α-cristobalite SiO2(101) with 4.9 single silanols per nm², surface O atom (bonded to H and Si, and to Al of the adsorbate; donating an H bond to O; level with the adsorbate-free surface's top heavy atom) beside intact adsorbed AlEt3, coverage 0.61 per nm² by r2SCAN on r2SCAN+rVV10 geometries -> Bader charge on O in the ground state -1.55 e, final-state Bader charge of O, including the core-hole charge -0.94 e
(2×2)-O/Ru(0001) (0.25 ML, hcp hollow), surface O atom (bonded to 3 Ru, and to Mo of the adsorbate; 0.1 Å above the adsorbate-free surface's top heavy atom) beside reacted MoOCl4 (split into Cl3MoO (on O and Ru) and Cl (on Ru)), coverage 0.99 per nm² by r2SCAN on r2SCAN+rVV10 geometries (remark: other products may be lower) -> Bader charge on O in the ground state -0.95 e, final-state Bader charge of O, including the core-hole charge -0.69 e
cubic In2O3, O interstitial (O(i)), charge +2, atom: O with 2 O at 1.44 to 1.46 Å and 1 In at 2.40 Å, part of the defect by r²SCAN -> ground-state Bader charge of O -0.20 e, O Bader charge variation ΔQ with respect to the perfect lattice 1.09 e
InGaZnO4 in P2/m, Al on Ga's site next to Mg on Zn's site, Ga and Zn ordered in rows, charge 0, atom: O with 1 Al at 1.80 Å, 1 Mg at 1.97 Å, 1 Zn at 1.98 Å and 1 Ga at 2.19 Å, 1.8 Å from the defect by r²SCAN -> ground-state Bader charge of O -1.52 e, O Bader charge variation ΔQ with respect to the perfect lattice -0.22 e
beta-Ga2O3 in C2/m, vacancy of Ga next to interstitial H, charge -2, on the Ga site with 4 O at 1.84 to 1.87 Å, the Ga site with 4 O at 1.84 to 1.87 Å and the Ga site with 4 O at 1.84 to 1.87 Å, atom: O with 3 Ga at 1.89 to 1.94 Å, 2.0 Å from the defect by r²SCAN -> ground-state Bader charge of O -1.27 e, O Bader charge variation ΔQ with respect to the perfect lattice 0.04 e
α-Al2O3 in R-3c, Cu-for-Al substitution (Cu(Al)), charge -2, atom: O with 3 Al at 1.78 to 1.87 Å and 1 Cu at 1.93 Å, 1.9 Å from the defect by r²SCAN -> ground-state Bader charge of O -1.61 e, O Bader charge variation ΔQ with respect to the perfect lattice 0.07 e
hydroxylated monoclinic HfO2(-111), with 2.3 terminal OH and 2.3 bridging OH per nm², surface O atom (bonded to 2 Hf, and to C of the adsorbate; 0.7 Å below the adsorbate-free surface's top heavy atom) beside intact adsorbed W(CO)6, coverage 0.76 per nm² by r2SCAN on r2SCAN+rVV10 geometries (remark: a bond of the surface opens) -> Bader charge on O in the ground state -1.30 e, final-state Bader charge of O, including the core-hole charge -0.78 e
ZrHfO4 in Pc, Mg–N defect pair (Mg(Hf)–N(O)), polar orthorhombic phase, Hf and Zr in alternate (001) planes, charge +3, on the O site with 2 Hf at 2.04 to 2.13 Å and 1 Zr at 2.17 Å, atom: O with 1 N at 1.27 Å, 1 Mg at 2.16 Å and 1 Zr at 2.43 Å, 1.3 Å from the defect by r²SCAN -> ground-state Bader charge of O -0.69 e, O Bader charge variation ΔQ with respect to the perfect lattice 0.63 e
monoclinic ZrO2 in P21/c, interstitial F next to interstitial H, charge 0 by r²SCAN -> Bader charge on a single O atom at 4.0 Å from the defect centre -1.28 e, Bader charge on a single O atom at 4.3 Å from the defect centre -1.35 e, Bader charge on a single O atom at 5.5 Å from the defect centre -1.28 e
wurtzite ZnO in P6_3mc, Mg–Mg defect pair (Mg(Zn)–Mg(Zn)), charge 0, atom: O with 2 Mg at 1.96 Å and 2 Zn at 1.97 Å, 2.0 Å from the defect by r²SCAN -> ground-state Bader charge of O -1.44 e, O Bader charge variation ΔQ with respect to the perfect lattice -0.17 e
H/Si(100)-(2×1) (1 ML, one H per dimer atom), O atom (in CH3O; bonded to C, and to Si of the surface) of reacted HCHO (turned into CH3O (with H from the slab, on Si)), coverage 0.85 per nm² by r2SCAN on r2SCAN+rVV10 geometries (remark: other products may be lower) -> Bader charge on O in the ground state -1.39 e, final-state Bader charge of O, including the core-hole charge -0.80 e, Bader electrons gained by the adsorbate upon core-hole creation (overestimates the charge transfer) 0.23
clean Ir(111), O atom (bonded to C, and to Ir of the surface; accepting an H bond from O) of intact adsorbed acetylacetone (enol), coverage 0.98 per nm² by r2SCAN on r2SCAN+rVV10 geometries -> Bader charge on O in the ground state -1.05 e, final-state Bader charge of O, including the core-hole charge -0.70 e, Bader electrons gained by the adsorbate upon core-hole creation (overestimates the charge transfer) 0.73